Relaxed structures from a DFT study of interstitial H near the interface of SiO2 on 4H-SiC(11-20)

They can include metastable forms and reference structures, such as a clean host or a free molecule. Learned potentials proposed many of the starting structures, and made any amorphous part.

A periodic cell (C80H5O57Si106, charge -1), relaxed in r2SCAN:
248
Lattice="10.6618 0 0 0 10.0772 0 0.455 0.5969 26.1351" pbc="T T T"
C 8.1 2.121 0.522
Si 2.8 0.16 0.629
C 2.806 2.082 0.614
C 6.417 9.525 0.611
Si 8.118 0.217 0.712
Si 4.571 5.188 0.717
C 4.548 7.079 0.652
C 10.046 7.228 0.733
Si 6.34 7.629 0.66
Si 1.009 2.639 0.784
Si 6.327 2.731 0.767
C 0.929 4.536 0.783
C 6.337 4.603 0.814
Si 9.919 5.358 0.786
C 1.082 9.517 0.756
Si 1.17 7.673 0.888
Si 9.015 2.733 2.14
Si 0.123 0.174 2.224
Si 5.447 0.153 2.161
Si 3.693 2.672 2.196
C 3.684 4.556 2.237
C 7.268 7.112 2.216
Si 3.719 7.714 2.249
Si 9.045 7.775 2.231
C 3.675 9.618 2.194
C 9.011 9.662 2.224
C 5.458 2.042 2.253
C 0.11 2.057 2.266
C 9.025 4.625 2.266
Si 1.911 5.166 2.289
Si 7.247 5.228 2.309
C 1.982 7.036 2.367
Si 2.802 0.167 3.75
C 2.793 2.06 3.742
C 8.13 2.089 3.717
C 6.357 9.617 3.719
Si 8.127 0.196 3.758
Si 1.011 2.681 3.793
Si 6.349 2.683 3.783
C 1.018 4.563 3.814
C 6.349 4.573 3.809
Si 4.578 5.2 3.783
Si 9.911 5.214 3.806
C 4.613 7.1 3.77
C 9.916 7.116 3.776
Si 1.037 7.72 3.822
Si 6.38 7.733 3.764
C 1.028 9.609 3.757
Si 0.136 0.167 5.305
Si 5.467 0.166 5.285
C 0.129 2.057 5.311
C 5.465 2.059 5.31
Si 3.687 2.681 5.297
Si 9.018 2.692 5.292
C 3.69 4.572 5.314
C 9.02 4.579 5.326
Si 1.916 5.202 5.338
Si 7.244 5.207 5.338
C 1.925 7.097 5.34
C 7.255 7.103 5.304
Si 3.703 7.722 5.309
Si 9.026 7.733 5.316
C 3.692 9.611 5.286
C 9.015 9.624 5.293
Si 2.803 0.163 6.837
Si 8.131 0.17 6.841
C 2.8 2.058 6.829
C 8.129 2.064 6.831
Si 1.022 2.683 6.846
C 4.589 7.096 6.837
C 9.917 7.104 6.846
Si 6.363 7.724 6.845
C 1.026 9.61 6.837
C 6.356 9.612 6.824
Si 6.352 2.683 6.856
C 1.026 4.572 6.862
C 6.356 4.573 6.863
Si 4.582 5.201 6.859
Si 9.913 5.206 6.864
Si 1.033 7.723 6.867
C 5.466 2.058 8.385
C 10.796 2.059 8.363
Si 3.69 2.677 8.382
Si 9.019 2.684 8.387
C 3.694 4.567 8.389
C 9.024 4.573 8.389
Si 1.919 5.202 8.403
Si 7.248 5.203 8.403
C 1.924 7.096 8.389
C 7.254 7.098 8.375
Si 3.7 7.717 8.38
Si 9.028 7.726 8.389
C 3.692 9.605 8.368
C 9.019 9.616 8.373
Si 5.466 10.241 8.378
Si 10.798 10.243 8.382
C 2.807 2.05 9.906
C 8.121 2.062 9.921
Si 1.027 2.681 9.9
Si 6.351 2.68 9.941
C 1.032 4.571 9.93
C 6.36 4.569 9.934
Si 4.584 5.19 9.941
Si 9.917 5.203 9.929
C 4.594 7.085 9.898
C 9.924 7.1 9.915
Si 1.037 7.72 9.93
Si 6.367 7.72 9.918
C 1.024 9.607 9.912
C 6.352 9.609 9.909
Si 2.803 10.234 9.919
Si 8.127 10.245 9.92
C 10.768 2.065 11.387
C 7.275 7.098 11.442
Si 3.709 7.697 11.438
C 3.693 9.586 11.445
C 9.009 9.623 11.449
C 5.483 2.058 11.48
Si 3.696 2.657 11.475
Si 9.011 2.687 11.473
C 3.695 4.543 11.471
C 9.029 4.578 11.456
Si 1.93 5.199 11.484
Si 7.246 5.197 11.48
C 1.933 7.09 11.452
Si 9.046 7.736 11.459
Si 5.457 10.247 11.459
Si 10.789 10.248 11.452
C 2.734 2.005 12.909
Si 1.018 2.694 12.89
C 4.643 7.011 12.911
C 1.062 4.603 13.035
C 6.366 4.56 13.034
Si 4.566 5.117 13.047
Si 9.943 5.233 12.975
C 9.947 7.118 12.992
Si 1.071 7.728 13.009
Si 6.377 7.742 12.959
C 1.01 9.594 12.983
C 6.317 9.634 12.987
Si 2.768 10.221 12.976
Si 8.102 10.259 13
C 8.178 2.076 13.068
Si 6.348 2.666 13.083
C 0.266 2.054 14.444
Si 3.836 7.654 14.405
C 5.304 2.039 14.541
Si 9.174 2.778 14.547
C 9.037 4.647 14.495
Si 7.271 5.308 14.499
C 2.044 7.175 14.543
C 7.265 7.177 14.5
Si 9.023 7.742 14.514
C 3.716 9.493 14.465
C 9.017 9.595 14.461
Si 10.742 10.25 14.485
Si 3.239 2.544 14.645
C 3.66 4.467 14.638
Si 5.429 10.245 14.577
Si 1.932 5.272 14.651
O 1.431 2.465 15.228
H 8.532 9.974 15.369
O 4.746 7.257 15.742
O 5.62 2.718 15.784
O 9.71 7.004 15.842
O 3.063 9.448 15.805
O 6.183 9.469 15.835
O 0.87 5.052 15.892
O 6.39 5.059 15.856
Si 9.943 5.38 15.941
Si 1.766 8.403 15.947
O 0.575 9.496 15.853
O 8.543 2.381 16.006
Si 4.975 4.232 15.976
Si 6.277 7.824 15.963
H 3.423 2.108 16.054
O 9.285 4.694 17.255
O 1.633 7.61 17.346
Si 8.539 3.237 17.383
O 6.907 7.499 17.438
O 4.427 4.554 17.464
H 7.183 3.397 17.853
O 9.39 2.381 18.463
Si 1.694 7.792 18.939
Si 7.129 8.142 18.912
Si 4.53 4.247 19.026
O 8.566 8.908 18.973
O 3.283 7.982 19.233
O 5.811 9.069 19.162
O 4.08 2.741 19.323
O 0.609 8.94 19.332
O 6.045 4.388 19.559
O 3.573 10.389 19.617
Si 4.349 9.019 19.848
O 3.604 5.239 19.875
O 1.325 6.498 19.857
Si 9.199 2.175 20.038
Si 9.813 9.243 19.972
O 7.193 7.101 20.15
Si 3.268 1.73 20.249
O 1.698 2.092 20.256
O 9.686 0.701 20.414
O 7.654 2.425 20.453
Si 6.788 3.727 20.834
Si 2.388 5.714 20.807
O 10.097 3.207 20.892
Si 0.955 3.007 21.359
O 7.718 4.893 21.43
O 9.72 8.445 21.372
O 4.55 8.681 21.419
O 1.648 4.458 21.49
Si 7.161 6.393 21.601
O 3.704 1.724 21.805
O 5.697 3.348 21.941
O 2.996 6.627 22.008
O 5.637 6.4 22.16
Si 4.378 7.392 22.377
Si 4.939 2.174 22.721
O 8.098 7.053 22.74
O 1.044 2.286 22.823
Si 8.997 8.388 22.804
O 5.9 0.921 22.979
O 8.013 9.62 23.123
Si 7.19 0.679 23.919
O 8.067 2.045 23.932
O 4.388 7.903 23.907
O 10.141 8.297 23.955
O 4.438 2.763 24.123
O 10.045 3.773 24.057
Si 0.861 3.133 24.184
O 2.212 4.042 24.373
O 7.593 4.572 24.437
Si 8.643 3.314 24.751
Si 3.613 3.653 25.161
Si 3.956 8.355 25.381
Si 10.305 8.985 25.401
O 6.476 10.473 25.376
O 4.332 5.073 25.529
Si 7.768 5.802 25.507
O 7.449 7.425 25.464
O 0.973 9.957 25.525
O 3.869 9.994 25.488
O 9.154 10.122 25.524
O 0.755 2.45 25.652
H 6.016 2.893 25.734
O 9.378 5.656 25.681
O 2.469 7.744 25.705
H 1.908 5.526 26.045

A periodic cell (C80H5O57Si106, charge +1), relaxed in r2SCAN:
248
Lattice="10.6618 0 0 0 10.0772 0 0.455 0.5969 26.1351" pbc="T T T"
C 8.101 2.12 0.517
Si 2.8 0.163 0.618
C 2.815 2.084 0.59
C 6.415 9.526 0.605
Si 8.116 0.218 0.705
Si 4.568 5.193 0.712
C 4.548 7.083 0.654
C 10.046 7.228 0.737
Si 6.34 7.63 0.653
Si 1.013 2.641 0.769
Si 6.326 2.731 0.762
C 0.93 4.537 0.775
C 6.334 4.602 0.81
Si 9.918 5.359 0.778
C 1.083 9.52 0.754
Si 1.171 7.676 0.885
Si 9.017 2.737 2.131
Si 0.122 0.178 2.22
Si 5.445 0.157 2.153
Si 3.694 2.676 2.183
C 3.682 4.559 2.236
C 7.266 7.115 2.215
Si 3.716 7.719 2.245
Si 9.043 7.778 2.227
C 3.672 9.623 2.192
C 9.011 9.665 2.223
C 5.459 2.045 2.253
C 0.115 2.062 2.263
C 9.024 4.627 2.264
Si 1.909 5.169 2.283
Si 7.246 5.231 2.3
C 1.98 7.039 2.369
Si 2.799 0.174 3.743
C 2.792 2.066 3.741
C 8.131 2.095 3.717
C 6.355 9.623 3.72
Si 8.125 0.202 3.751
Si 1.01 2.687 3.791
Si 6.349 2.689 3.775
C 1.015 4.568 3.816
C 6.347 4.579 3.809
Si 4.576 5.206 3.776
Si 9.908 5.22 3.799
C 4.609 7.106 3.773
C 9.913 7.122 3.78
Si 1.033 7.726 3.818
Si 6.377 7.739 3.757
C 1.025 9.616 3.762
Si 0.132 0.175 5.304
Si 5.463 0.173 5.277
C 0.127 2.066 5.327
C 5.462 2.066 5.312
Si 3.684 2.69 5.289
Si 9.016 2.7 5.285
C 3.687 4.58 5.317
C 9.018 4.587 5.329
Si 1.913 5.21 5.334
Si 7.242 5.215 5.328
C 1.921 7.105 5.347
C 7.252 7.111 5.306
Si 3.698 7.73 5.303
Si 9.022 7.741 5.309
C 3.687 9.619 5.292
C 9.012 9.632 5.297
Si 2.798 0.174 6.832
Si 8.127 0.179 6.833
C 2.795 2.068 6.838
C 8.126 2.073 6.835
Si 6.349 2.693 6.846
Si 4.579 5.212 6.85
C 4.584 7.107 6.843
Si 6.359 7.734 6.836
C 6.351 9.622 6.829
Si 1.018 2.693 6.86
C 1.023 4.581 6.874
C 6.353 4.582 6.865
Si 9.911 5.217 6.854
C 9.914 7.113 6.852
Si 1.028 7.734 6.864
C 1.02 9.623 6.852
C 5.459 2.069 8.391
C 10.789 2.072 8.412
Si 3.681 2.691 8.375
Si 9.014 2.697 8.375
C 3.691 4.58 8.396
C 9.023 4.585 8.393
Si 1.917 5.214 8.402
Si 7.247 5.216 8.389
C 1.92 7.11 8.403
C 7.25 7.11 8.379
Si 3.695 7.731 8.373
Si 9.025 7.736 8.38
C 3.685 9.62 8.38
C 9.015 9.625 8.38
Si 5.461 10.251 8.369
Si 10.791 10.255 8.387
C 2.787 2.064 9.916
C 8.121 2.071 9.922
Si 6.343 2.694 9.924
C 6.362 4.582 9.938
Si 4.586 5.21 9.926
Si 9.92 5.218 9.915
C 4.591 7.104 9.906
C 9.924 7.111 9.921
Si 1.034 7.736 9.93
Si 6.366 7.733 9.907
C 1.014 9.628 9.938
C 6.347 9.623 9.918
Si 2.792 10.247 9.916
Si 8.124 10.252 9.91
Si 1.016 2.698 9.95
C 1.032 4.584 9.952
Si 3.664 2.686 11.442
Si 9.009 2.701 11.442
C 7.282 7.11 11.443
Si 3.705 7.718 11.43
Si 5.442 10.254 11.447
C 5.438 2.071 11.471
C 10.778 2.087 11.531
C 3.699 4.567 11.475
C 9.041 4.587 11.46
Si 1.934 5.218 11.482
Si 7.261 5.216 11.459
C 1.93 7.111 11.469
Si 9.053 7.742 11.451
C 3.677 9.61 11.463
C 9.01 9.629 11.456
Si 10.787 10.262 11.477
C 4.651 7.042 12.91
Si 6.385 7.747 12.946
C 2.745 2.04 12.956
C 8.072 2.053 12.979
Si 6.32 2.693 13.002
C 6.383 4.575 13.029
Si 4.604 5.167 13.008
Si 9.963 5.246 12.963
C 9.958 7.123 13.005
Si 1.08 7.749 13.019
C 1 9.63 13.026
C 6.307 9.635 12.986
Si 2.77 10.232 12.999
Si 8.085 10.225 12.979
Si 1.022 2.735 13.081
C 1.093 4.628 13.072
Si 8.976 2.777 14.361
Si 3.864 7.683 14.41
Si 3.586 2.602 14.471
C 9.039 4.626 14.482
Si 7.29 5.334 14.488
C 2.079 7.208 14.55
C 7.265 7.181 14.498
Si 9.023 7.714 14.52
C 3.724 9.527 14.492
C 8.985 9.567 14.471
Si 10.694 10.209 14.525
C 5.391 2.038 14.56
C 10.659 2.036 14.62
C 3.757 4.496 14.623
Si 2.002 5.331 14.628
Si 5.456 10.211 14.575
H 8.487 9.919 15.382
H 2.926 2.108 15.701
O 4.77 7.268 15.748
O 5.737 2.736 15.83
O 0.955 5.03 15.848
O 9.709 6.939 15.848
O 3.064 9.49 15.818
O 6.211 9.48 15.844
O 6.484 5.058 15.895
Si 10.019 5.338 15.915
O 0.564 9.474 15.881
O 8.313 2.397 15.967
Si 5.046 4.314 16.003
Si 6.306 7.827 15.987
Si 1.791 8.413 15.978
O 10.859 2.417 16.053
H 7.295 2.571 16.095
Si 9.621 2.867 17.024
O 9.539 4.473 17.228
O 1.663 7.592 17.348
O 4.402 4.549 17.44
O 6.962 7.489 17.432
O 9.468 2.095 18.376
Si 7.181 8.108 18.934
Si 4.576 4.234 19.017
Si 1.752 7.765 18.954
O 8.625 8.86 18.981
O 3.333 8.007 19.201
O 5.874 9.045 19.151
O 3.97 2.788 19.298
O 6.151 4.224 19.363
O 0.651 8.887 19.358
O 3.713 10.407 19.599
O 1.428 6.431 19.819
O 3.795 5.312 19.898
Si 4.418 9.005 19.855
Si 9.271 2.089 19.996
Si 9.858 9.179 20.011
O 7.21 7.05 20.145
O 1.693 1.947 20.249
Si 3.286 1.703 20.254
O 7.731 2.375 20.33
O 9.733 0.641 20.458
O 10.174 3.202 20.724
Si 6.848 3.664 20.723
Si 2.496 5.677 20.792
Si 0.998 2.954 21.309
O 1.784 4.36 21.376
O 7.728 4.843 21.357
O 9.738 8.377 21.393
O 4.596 8.638 21.413
Si 7.179 6.338 21.605
O 3.704 1.729 21.808
O 5.722 3.281 21.786
O 3.025 6.596 22.017
O 5.66 6.353 22.167
Si 4.411 7.361 22.392
Si 4.97 2.183 22.688
O 8.117 6.993 22.742
O 1.006 2.291 22.791
Si 8.996 8.345 22.826
O 5.916 0.925 22.966
O 8.004 9.58 23.116
Si 7.202 0.662 23.914
O 8.083 2.029 23.919
O 4.408 7.892 23.91
O 10.04 3.777 24.041
O 10.141 8.275 23.969
O 4.502 2.849 24.065
Si 0.854 3.133 24.167
O 2.219 4.022 24.337
O 7.589 4.564 24.43
Si 8.643 3.307 24.742
Si 3.626 3.663 25.132
Si 3.96 8.355 25.38
Si 10.304 8.983 25.406
O 6.477 10.471 25.368
O 4.319 5.09 25.525
Si 7.765 5.798 25.5
O 7.447 7.422 25.458
O 0.968 9.96 25.526
O 3.872 9.994 25.479
O 9.148 10.117 25.518
O 0.753 2.455 25.638
H 6.012 2.884 25.734
O 9.375 5.653 25.676
O 2.471 7.746 25.702
H 1.912 5.53 26.04

A periodic cell (C80H5O57Si106, net moment 1 μB), relaxed in r2SCAN:
248
Lattice="10.6618 0 0 0 10.0772 0 0.455 0.5969 26.1351" pbc="T T T"
C 8.098 2.114 0.518
Si 2.799 0.156 0.618
C 2.819 2.079 0.582
C 6.413 9.52 0.611
Si 8.114 0.212 0.709
Si 4.565 5.189 0.716
C 4.546 7.078 0.657
C 10.044 7.221 0.737
Si 6.337 7.624 0.658
Si 1.014 2.634 0.765
Si 6.324 2.725 0.764
C 0.927 4.53 0.774
C 6.331 4.596 0.81
Si 9.915 5.352 0.78
C 1.08 9.514 0.752
Si 1.169 7.669 0.884
Si 9.015 2.729 2.133
Si 0.12 0.172 2.221
Si 5.442 0.15 2.158
Si 3.692 2.669 2.182
C 3.679 4.552 2.236
C 7.264 7.108 2.217
Si 3.713 7.713 2.248
Si 9.041 7.771 2.23
C 3.669 9.617 2.192
C 9.008 9.658 2.225
C 5.456 2.038 2.254
C 0.114 2.056 2.259
C 9.021 4.62 2.264
Si 1.906 5.162 2.284
Si 7.243 5.224 2.303
C 1.977 7.033 2.368
Si 2.795 0.167 3.746
C 2.789 2.059 3.737
C 8.128 2.088 3.717
C 6.351 9.616 3.722
Si 8.122 0.195 3.756
Si 1.007 2.68 3.792
Si 6.346 2.682 3.78
C 1.011 4.561 3.815
C 6.344 4.572 3.809
Si 4.572 5.199 3.779
Si 9.904 5.213 3.803
C 4.606 7.099 3.773
C 9.909 7.114 3.78
Si 1.03 7.719 3.821
Si 6.373 7.731 3.762
C 1.022 9.609 3.761
Si 0.128 0.167 5.307
Si 5.459 0.166 5.283
C 0.123 2.058 5.324
C 5.458 2.059 5.313
Si 3.679 2.682 5.291
Si 9.011 2.692 5.29
C 3.682 4.572 5.316
C 9.013 4.58 5.329
Si 1.907 5.202 5.337
Si 7.237 5.207 5.333
C 1.916 7.098 5.346
C 7.247 7.104 5.308
Si 3.694 7.723 5.308
Si 9.018 7.733 5.315
C 3.683 9.612 5.29
C 9.008 9.624 5.298
Si 2.794 0.166 6.837
Si 8.123 0.171 6.84
C 2.791 2.06 6.833
C 8.121 2.065 6.836
C 4.579 7.099 6.842
Si 6.354 7.726 6.843
C 1.015 9.614 6.85
C 6.346 9.614 6.831
Si 1.013 2.684 6.862
Si 6.344 2.685 6.854
C 1.018 4.573 6.871
C 6.348 4.574 6.865
Si 4.573 5.204 6.854
Si 9.905 5.208 6.861
C 9.908 7.105 6.853
Si 1.024 7.726 6.869
C 5.454 2.061 8.394
C 10.784 2.063 8.406
Si 3.676 2.683 8.377
Si 9.008 2.688 8.386
C 3.685 4.572 8.392
C 9.016 4.576 8.393
Si 1.91 5.205 8.405
Si 7.24 5.206 8.397
C 1.913 7.101 8.401
C 7.244 7.102 8.381
Si 3.69 7.722 8.378
Si 9.019 7.728 8.389
C 3.679 9.611 8.378
C 9.009 9.617 8.381
Si 5.456 10.243 8.378
Si 10.786 10.247 8.392
C 2.783 2.055 9.907
C 8.115 2.063 9.926
Si 6.339 2.684 9.941
C 1.024 4.574 9.946
C 6.354 4.573 9.937
Si 4.578 5.201 9.93
Si 9.911 5.206 9.926
C 4.585 7.095 9.904
C 9.916 7.102 9.923
Si 1.026 7.727 9.935
Si 6.36 7.725 9.917
C 1.007 9.619 9.934
C 6.34 9.615 9.92
Si 2.786 10.24 9.92
Si 8.118 10.245 9.921
Si 1.008 2.687 9.953
Si 3.663 2.677 11.44
C 7.273 7.102 11.447
Si 3.698 7.71 11.434
C 5.439 2.063 11.486
C 10.768 2.077 11.516
Si 8.997 2.688 11.466
C 3.69 4.559 11.466
C 9.028 4.576 11.46
Si 1.924 5.207 11.483
Si 7.251 5.204 11.469
C 1.923 7.101 11.465
Si 9.044 7.732 11.464
C 3.672 9.6 11.46
C 9.001 9.619 11.458
Si 5.437 10.248 11.46
Si 10.777 10.255 11.479
C 2.731 2.031 12.921
C 4.642 7.033 12.907
C 8.078 2.044 12.999
Si 6.325 2.685 13.045
C 6.372 4.568 13.026
Si 4.591 5.155 13.012
Si 9.943 5.227 12.977
C 9.946 7.11 13.009
Si 1.066 7.74 13.018
Si 6.377 7.735 12.96
C 0.992 9.616 13.016
C 6.299 9.626 12.995
Si 2.759 10.229 12.997
Si 8.078 10.224 12.993
Si 1.013 2.721 13.069
C 1.075 4.618 13.056
Si 3.561 2.59 14.448
Si 8.967 2.726 14.448
Si 3.85 7.676 14.407
C 9.029 4.606 14.485
Si 7.279 5.296 14.505
C 2.067 7.202 14.54
C 7.254 7.156 14.509
Si 9.014 7.698 14.536
C 3.714 9.518 14.489
C 8.981 9.554 14.474
Si 10.691 10.213 14.52
C 5.349 2.035 14.574
C 10.713 2.031 14.593
C 3.717 4.494 14.599
Si 1.985 5.322 14.608
Si 5.442 10.217 14.59
H 8.489 9.932 15.379
H 2.861 2.075 15.64
O 4.751 7.256 15.744
O 0.953 5.049 15.836
O 3.052 9.473 15.817
O 6.193 9.46 15.846
O 5.462 2.689 15.889
O 6.427 5.003 15.87
Si 10.007 5.307 15.924
O 9.694 6.918 15.861
O 0.553 9.461 15.874
O 8.439 2.33 15.968
O 0.328 2.421 16.003
Si 4.979 4.281 16
Si 6.288 7.813 15.983
Si 1.776 8.401 15.969
Si 9.671 2.792 16.95
O 9.589 4.412 17.224
O 4.346 4.613 17.437
O 6.932 7.478 17.44
O 1.65 7.595 17.354
O 9.666 2.052 18.351
Si 7.153 8.124 18.925
Si 4.551 4.263 18.994
Si 1.726 7.779 18.954
O 8.594 8.88 18.981
O 5.845 9.064 19.139
H 9.543 6.126 19.197
O 3.308 8.014 19.217
O 4.013 2.787 19.279
O 6.119 4.314 19.359
O 0.627 8.906 19.357
O 3.679 10.41 19.633
O 1.402 6.46 19.844
Si 9.308 2.1 19.923
O 3.742 5.29 19.917
Si 4.399 9.011 19.856
Si 9.83 9.197 20.005
Si 3.295 1.737 20.244
O 1.707 2.003 20.243
O 7.757 2.438 20.165
O 7.165 7.095 20.166
O 9.691 0.651 20.477
O 10.159 3.2 20.74
Si 6.873 3.69 20.651
Si 2.462 5.692 20.81
Si 0.984 2.974 21.314
O 7.741 4.863 21.326
O 1.732 4.399 21.425
O 9.718 8.384 21.389
O 4.604 8.631 21.413
Si 7.168 6.342 21.599
O 3.713 1.784 21.802
O 5.802 3.247 21.755
O 3.015 6.607 22.032
O 5.652 6.336 22.181
Si 4.411 7.357 22.391
Si 4.997 2.206 22.667
O 8.105 6.99 22.746
O 1.007 2.285 22.79
Si 8.984 8.342 22.82
O 5.898 0.919 22.98
O 7.988 9.572 23.128
Si 7.189 0.657 23.918
O 8.074 2.021 23.924
O 4.413 7.891 23.911
O 4.534 2.896 24.04
O 10.038 3.768 24.046
O 10.131 8.272 23.966
Si 0.854 3.123 24.163
O 2.22 4.012 24.339
O 7.588 4.557 24.431
Si 8.64 3.299 24.742
Si 3.635 3.663 25.122
Si 3.96 8.349 25.38
Si 10.299 8.976 25.404
O 6.471 10.467 25.376
O 4.312 5.093 25.529
Si 7.763 5.792 25.5
O 7.444 7.416 25.462
O 0.966 9.951 25.524
O 3.868 9.988 25.48
O 9.146 10.111 25.523
O 0.754 2.446 25.636
H 6.009 2.88 25.737
O 9.373 5.649 25.677
O 2.471 7.74 25.702
H 1.909 5.525 26.039

A periodic cell (C80H5O57Si106, net moment 1 μB), relaxed in r2SCAN:
248
Lattice="10.6618 0 0 0 10.0772 0 0.455 0.5969 26.1351" pbc="T T T"
C 8.103 2.122 0.516
Si 2.803 0.165 0.62
C 2.824 2.088 0.582
C 6.416 9.529 0.608
Si 8.118 0.219 0.708
Si 4.571 5.197 0.718
C 4.551 7.086 0.657
C 10.048 7.23 0.735
Si 6.343 7.633 0.66
Si 1.02 2.644 0.772
Si 6.329 2.732 0.766
C 0.933 4.539 0.775
C 6.336 4.604 0.811
Si 9.92 5.36 0.781
C 1.085 9.522 0.75
Si 1.174 7.678 0.885
Si 9.021 2.738 2.135
Si 0.126 0.179 2.222
Si 5.447 0.157 2.158
Si 3.698 2.677 2.185
C 3.684 4.561 2.236
C 7.269 7.116 2.217
Si 9.045 7.779 2.232
C 3.674 9.625 2.191
C 9.014 9.666 2.222
C 5.462 2.046 2.253
C 0.12 2.063 2.26
C 9.027 4.629 2.263
Si 1.911 5.171 2.287
Si 7.249 5.232 2.306
Si 3.718 7.722 2.251
C 1.981 7.041 2.368
Si 2.801 0.173 3.747
C 2.795 2.067 3.738
C 8.134 2.096 3.717
C 6.356 9.624 3.72
Si 8.127 0.203 3.756
Si 1.013 2.688 3.795
Si 6.352 2.69 3.781
C 1.016 4.569 3.816
C 6.35 4.58 3.809
Si 4.578 5.208 3.78
Si 9.91 5.221 3.804
C 4.61 7.107 3.773
C 9.913 7.123 3.781
Si 1.034 7.728 3.823
Si 6.377 7.741 3.762
C 1.027 9.617 3.76
Si 0.134 0.174 5.307
Si 5.465 0.174 5.286
C 0.129 2.065 5.325
C 5.465 2.067 5.313
Si 3.687 2.691 5.293
Si 9.017 2.7 5.291
C 3.689 4.58 5.315
C 9.019 4.587 5.329
Si 1.914 5.211 5.338
Si 7.243 5.216 5.334
C 1.92 7.106 5.347
C 7.25 7.112 5.308
Si 3.698 7.732 5.308
Si 9.021 7.743 5.317
C 3.689 9.62 5.291
C 9.014 9.633 5.296
Si 2.802 0.174 6.837
Si 8.128 0.176 6.84
C 2.797 2.068 6.835
C 8.127 2.072 6.837
C 4.583 7.107 6.844
Si 6.359 7.737 6.843
C 6.352 9.623 6.832
Si 1.02 2.692 6.863
Si 6.349 2.693 6.854
C 1.026 4.581 6.871
C 6.353 4.582 6.866
Si 4.579 5.212 6.854
Si 9.912 5.217 6.859
C 9.912 7.113 6.854
Si 1.026 7.735 6.868
C 1.022 9.622 6.85
C 5.46 2.068 8.395
C 10.79 2.071 8.407
Si 3.683 2.69 8.376
Si 9.015 2.696 8.384
C 3.692 4.579 8.393
C 9.024 4.584 8.392
Si 1.917 5.213 8.403
Si 7.249 5.216 8.395
C 1.915 7.108 8.401
C 7.247 7.111 8.384
Si 3.691 7.733 8.379
Si 9.021 7.738 8.387
C 3.686 9.619 8.379
C 9.015 9.625 8.384
Si 5.461 10.251 8.375
Si 10.791 10.255 8.395
C 2.788 2.059 9.91
C 8.12 2.071 9.928
Si 6.346 2.691 9.935
C 1.03 4.581 9.948
C 6.365 4.579 9.937
Si 4.588 5.209 9.924
Si 9.917 5.215 9.92
C 4.589 7.101 9.904
C 9.919 7.11 9.927
Si 1.032 7.737 9.932
Si 6.361 7.736 9.915
C 1.015 9.626 9.936
C 6.344 9.625 9.927
Si 2.793 10.239 9.921
Si 8.126 10.254 9.92
Si 1.014 2.693 9.95
Si 3.671 2.681 11.435
C 7.275 7.107 11.447
Si 3.699 7.721 11.424
C 5.446 2.071 11.488
C 10.773 2.084 11.521
Si 9.003 2.694 11.462
C 3.699 4.564 11.466
C 9.037 4.583 11.462
Si 1.933 5.217 11.476
Si 7.261 5.217 11.454
C 1.924 7.107 11.468
Si 9.043 7.748 11.463
C 3.677 9.605 11.47
C 9.008 9.63 11.461
Si 5.44 10.255 11.474
Si 10.782 10.263 11.471
C 2.733 2.035 12.923
C 4.649 7.042 12.905
C 8.079 2.047 13.006
Si 6.323 2.677 13.044
C 6.372 4.566 13.034
Si 4.598 5.172 12.992
Si 9.962 5.243 12.958
C 9.949 7.121 13.012
Si 1.071 7.753 13.012
Si 6.389 7.75 12.952
C 1 9.626 13.019
C 6.313 9.63 13.009
Si 2.776 10.23 13.006
Si 8.087 10.218 12.997
Si 1.015 2.727 13.067
C 1.088 4.624 13.058
Si 3.559 2.582 14.435
Si 8.974 2.734 14.439
Si 7.345 5.32 14.413
Si 3.859 7.676 14.405
C 9.057 4.618 14.479
C 7.251 7.146 14.526
C 2.072 7.21 14.541
Si 9.021 7.713 14.531
C 3.723 9.517 14.511
C 8.988 9.564 14.492
Si 10.703 10.214 14.521
C 5.346 2.035 14.573
C 10.708 2.036 14.603
C 3.72 4.508 14.591
Si 1.98 5.339 14.594
Si 5.444 10.224 14.584
H 8.504 9.942 15.399
H 2.862 2.107 15.648
O 4.778 7.207 15.734
O 0.968 5.049 15.841
O 5.454 2.713 15.919
O 6.547 4.884 15.947
Si 10.03 5.332 15.916
O 9.703 6.934 15.862
O 3.086 9.439 15.86
O 0.578 9.476 15.879
O 6.189 9.463 15.858
O 0.327 2.428 16.018
O 8.419 2.419 15.988
Si 4.879 4.263 16.002
Si 6.292 7.828 15.987
Si 1.785 8.399 15.978
H 7.073 4.196 16.412
Si 9.689 2.824 16.96
O 9.578 4.451 17.222
O 6.934 7.455 17.438
O 1.638 7.58 17.356
O 4.364 4.667 17.452
O 9.664 2.089 18.358
Si 7.163 8.109 18.923
Si 4.549 4.291 19.018
Si 1.726 7.783 18.953
O 8.606 8.861 18.971
O 5.858 9.046 19.138
O 3.302 8.048 19.207
O 3.949 2.839 19.278
O 6.13 4.284 19.333
O 0.626 8.908 19.355
O 3.74 10.448 19.603
O 1.41 6.461 19.843
Si 9.315 2.109 19.936
O 3.781 5.351 19.928
Si 4.407 9.025 19.85
Si 9.831 9.196 20.005
O 7.191 7.067 20.149
Si 3.291 1.742 20.244
O 7.762 2.438 20.177
O 1.696 1.965 20.255
O 9.688 0.651 20.464
Si 6.871 3.686 20.657
O 10.171 3.203 20.752
Si 2.474 5.705 20.815
Si 0.997 2.965 21.321
O 7.731 4.86 21.33
O 1.774 4.379 21.391
O 9.719 8.386 21.387
O 4.591 8.646 21.408
Si 7.17 6.346 21.601
O 5.773 3.256 21.733
O 3.712 1.779 21.798
O 3.01 6.62 22.042
O 5.65 6.356 22.166
Si 4.408 7.374 22.395
Si 4.992 2.209 22.67
O 8.108 6.998 22.74
O 1.019 2.292 22.798
Si 8.986 8.351 22.824
O 5.91 0.934 22.97
O 7.991 9.583 23.117
Si 7.197 0.668 23.918
O 8.081 2.034 23.917
O 4.419 7.907 23.911
O 4.532 2.905 24.035
O 10.044 3.774 24.041
O 10.134 8.282 23.965
Si 0.86 3.135 24.172
O 2.226 4.024 24.336
O 7.595 4.568 24.428
Si 8.646 3.309 24.746
Si 3.639 3.673 25.127
Si 3.965 8.36 25.385
Si 10.303 8.985 25.407
O 6.477 10.475 25.37
O 4.32 5.103 25.526
Si 7.768 5.799 25.505
O 7.449 7.424 25.461
O 0.968 9.961 25.521
O 3.873 9.999 25.477
O 9.147 10.12 25.516
O 0.759 2.457 25.64
H 6.015 2.891 25.735
O 9.379 5.654 25.676
O 2.475 7.75 25.7
H 1.916 5.534 26.041
